DFT results

Formula, Space group, Functional, Ca-projected mean phonon frequency [cm⁻¹], Be-projected mean phonon frequency [cm⁻¹], As-projected mean phonon frequency [cm⁻¹]
CaBe₂As₂, P3̄m1, r2SCAN, 189, 396, 169